- tetragonal BeHgGe2As4 (#82): r2SCAN+rVV10 density 6.13 g/cm³, energy above competing phases 60 meV/atom, cohesive energy 3.21 eV/atom
- trigonal GaAl5P6 (#157): r2SCAN+rVV10 shear modulus 51 GPa, Young's modulus 128 GPa
- VO(AsO4) (Cc), (110) surface: r²SCAN (remark: may be polar) surface energy 0.76 J/m2
- tetragonal TiFe2Co2Ni (#129): r²SCAN calculated band gap 0.00 eV
- SrTiTeO6 (P312): r²SCAN bulk modulus 103 GPa
- tetragonal La2Pt2In (#127), (211) surface: r2SCAN+rVV10 surface energy 1.16 J/m2
- orthorhombic zinc uranate (#65): r²SCAN density 8.13 g/cm³, cohesive energy 5.76 eV/atom
- triclinic Na8GaAl4HSi6BO26F (#1): HSE calculated band gap 5.02 eV
- rhombohedral nickel hexafluorosilicate (#148): r2SCAN+U shear modulus 46 GPa, Young's modulus 103 GPa
- rhombohedral bismuth cobaltite (#148): r2SCAN+U formation energy -1.22 eV/atom
- Sc3Mg2Mo6In4C6 (P-3c1): r²SCAN bulk modulus 126 GPa
- orthorhombic SrTa2O4 (#57): HSE magnetic moment 0.00 μB/atom